Computed values

With HSE06, we obtain for PbGe2Te3 (Cm) (-2% biaxial strain in the (001) plane) a theoretical band-gap energy of 0.78 eV.